rev-vdW-DF2//r²SCAN+rVV10 gives the reaction HfCp2Me2 → Hf(C5H5)2Me* + Me* (HfCp2Me2 = bis(cyclopentadienyl)dimethylhafnium) at a full inhibitor layer of butanal (bound by butanal → C4H7O* + ½ H2; 4.0 per nm²), less one molecule per cell, on clean W(110) (A = 1.48 nm² per cell) (remark: not checked against measurements; a higher saddle may lie on the way; from a constrained structure, not a true saddle; other bonds change too; the inhibitors move aside, over an unknown barrier; the top may be a constrained point on the way into the layer) a transition-state energy (relative to the separated reactants) of -0.31 eV and a shift of the transition-state energy by the inhibitor (inhibited less uninhibited surface, each at its best site) of 1.57 eV.

r²SCAN+rVV10 gives acetone adsorbed on dried amorphous SiO2, with strained, exposed Si and 1.4 free OH per nm² (molecular adsorbate, areal density 0.69 nm⁻²) (remark: one small patch, and a learned potential made the glass; the surface is metastable, as it has a lower form; at best metastable, as a reacted form is lower in r2SCAN+rVV10) a net Bader charge on the adsorbate of 0.04 e and a vacuum level shift on adsorption of -1.26 eV.

r²SCAN on r²SCAN+rVV10 geometries predicts that a surface Al atom (bonded to 3 O, and to F of the adsorbate; 0.2 Å above the adsorbate-free surface's top heavy atom) beside intact adsorbed hexafluorobutadiene on clean α-Al2O3(0001) (adsorbate coverage of 0.73 per nm²) has a Bader charge of Al (ground state) of 2.48 e and a Bader charge of Al (with the core hole, counting its charge) of 2.96 e.

PBEsol gives Sn on the Ga site (SnGa) in GaInO4Zn (No. 160) (ordered model, q = +1) (remark: its small supercell probably lowers the symmetry) a distance from Sn to O (the 3 nearest O) of 1.99 Å, a stretching force constant between Sn and O (the 3 nearest O) of 12.9 eV/Å², a distance from Sn to O (the 4th nearest O) of 2.02 Å, a stretching force constant between Sn and O (the 4th nearest O) of 11.1 eV/Å², a distance from Sn to O (the 5th nearest O) of 2.03 Å and a stretching force constant between Sn and O (the 5th nearest O) of 10.7 eV/Å².

transition-state theory on optB88-vdW//r²SCAN+rVV10 gives the reaction HfCp(NMe2)3 → C11H22HfN3* + H* (by C-H scission; HfCp(NMe2)3 = (cyclopentadienyl)tris(dimethylamido)hafnium) at a full inhibitor layer of benzenethiol (bound by PhSH → C6H5* + S* + ½ H2; 1.9 per nm²), less one molecule per cell, on clean Ru(0001) (cell footprint 1.57 nm², gas pressure set to 10 Pa) (remark: not checked against measurements; assumes that the H is carried off; with estimated vibrations) a log10 of the net rate per site in s⁻¹, ignoring competing reactions (150 °C) of 4.0, a log10 of the net rate per site in s⁻¹, ignoring competing reactions (250 °C) of 4.0 and a log10 of the net rate per site in s⁻¹, ignoring competing reactions (350 °C) of 3.1.

rev-vdW-DF2 gives *CH3CH2I → *C2H5 + *I over Mo(110) (remark: this method missed its lab check) an activation barrier from the adsorbed reactant of 0.25 eV and an energy of the transition state relative to the gas-phase reactant of -1.16 eV.

ωB97M-V//r²SCAN+rVV10 predicts that HfCp(NMe2)3 adsorbed on fluorinated monoclinic ZrO2(-111), with 18.0 F per nm² (molecular adsorbate, areal density 0.75 nm⁻²) (remark: not checked against measurements; the surface is metastable, as it has a lower form; a bond of the surface opens) has an adsorption energy (negative if bound) of -1.86 eV.

optB88-vdW//rev-vdW-DF2 gives ring fragment cyclo[CH2CH2CH2CHCH] adsorbed on the Si-terminated TaSi2(10-12) facet (remark: the same calculation in rev-vdW-DF2 missed its lab check) an adsorption energy (negative if bound) of -1.02 eV and a formation energy (against CH4(g) and H2(g)) of 3.78 eV.

optB88-vdW//r²SCAN+rVV10 predicts that the reaction OH* + EtOH → OEt* + H2O (EtOH = ethanol) on β-Si3N4(0001) with 6.0 OH/nm² and 6.0 NH/nm² (A = 1.50 nm² per cell) (remark: not checked against measurements; the slab has a lower form) has a reaction energy (from the separated reactants to the adsorbed products) of -0.67 eV, a reaction energy (from the separated reactants to the separated products) of -0.16 eV and a desorption energy of the gaseous product of 0.51 eV.

r²SCAN+rVV10 gives the reaction H* + H* → H2(g) (recombinative desorption) at two neighbouring top atoms (Ga-H and Ga-H) on H-covered GaN(0001), with one Si atom in the nearest like top site that isn't bonded to the site (fractional H surface coverage 0.75, slab supercell with 1.05 nm² surface area per side) (remark: not checked against measurements) a reaction energy (to the adsorbed products, before desorption) of 2.07 eV.

r2SCAN gives an O atom (neighbours Zn at 1.89 Å (which has 4 O), Zn at 1.96 Å (4 O), In at 2.05 Å (4 O), In at 2.62 Å (6 O); 1.84 Å from the defect) at an O vacancy (charge +2; the missing O was bonded to 2 In, 1 Ga and 1 Zn; nearest metals Zn at 2.0 Å, In at 2.2 Å, Ga at 2.3 Å, In at 2.6 Å and Zn at 3.1 Å) in amorphous In-Ga-Zn-O (In:Ga:Zn = 4:2:3) (remark: such values missed their lab check; a learned potential made the glass) a quadrupole coupling C_Q of ¹⁷O of 3.11 MHz and a field-gradient asymmetry η of 0.64.

RPBE//r²SCAN+rVV10 predicts that the removal of one surface atom as SiCl4(g) on Si(111) with top-site H termination (one H per top Si atom) and 5.2 Cl per nm² substituted for H (surface area of 1.15 nm² per cell) (remark: not checked against measurements; an upper bound) has a removal energy (at the easiest site found, with any ligands taken from the surface) of 5.10 eV.